Calculated properties

compound, space group, system, method, result
In3Ga3B2As8, No. 6, "zinc atom occupying an indium lattice site (site 1 of 3), 1 out of 6", SCAN+rVV10, calculated E_LUMO − E_HOMO 0.000 eV
InGa3P3As, No. 8, "neutral phosphorus-on-gallium antisite (site 1 of 4), periodic cell with 32 atoms", HSE, calculated E_LUMO − E_HOMO 0.820 eV
In4NP3, No. 38, -, HSE, calculated E_LUMO − E_HOMO 0.055 eV
tetragonal LaVO4, I41/amd, "Pd substituting for V, 1 in 6", DD-RSH-CAM, calculated E_LUMO − E_HOMO 3.873 eV; total spin magnetic moment of the cell 1 Bohr magnetons; largest local magnetic moment (spin contribution) 0.187 Bohr magnetons
CdHg3Se3Te, No. 160, "arsenic atom occupying a tellurium lattice site, 1 out of 4", HSE, calculated E_LUMO − E_HOMO 0.000 eV
Si3Ge2Sn, P1, "neutral Si vacancy (site 4 of 6), 48-atom cell", WC, calculated E_LUMO − E_HOMO 0.000 eV
Cd2SnGeAs4, No. 82, "neutral cadmium monovacancy (site 2 of 2), periodic cell with 32 atoms", PBEsol+D3(BJ), calculated E_LUMO − E_HOMO 0.000 eV
In4NPAs2, No. 25, "silicon atom occupying a phosphorus lattice site, 1 out of 4", HSE, calculated E_LUMO − E_HOMO 0.000 eV